DFT results

Compound, Symmetry, Case, Functional, Median mean free path of heat-carrying phonons [nm], Median speed of heat-carrying phonons [km s⁻¹], Median lifetime of the phonons responsible for heat conduction [ps]
pyrite FeS2, "Pa-3, No. 205", at 600 K, DFT-r2SCAN, 22, 4.2, 5.7